Simulation summary

[r2SCAN+rVV10] bare, unpassivated (110) RuAl, surface Ru atom (bonded to H, 6 Al and 4 Ru, and to C and Ga of the adsorbate; 0.2 Å above the adsorbate-free surface's top heavy atom) beside intact adsorbed GaEt3, surface coverage 1.00 nm⁻² (remark: partly dissociated, with a bond stretched by over 18%; at best metastable, as a reacted form is lower): bond length Ru-Ga (to the adsorbate) = 2.67 Å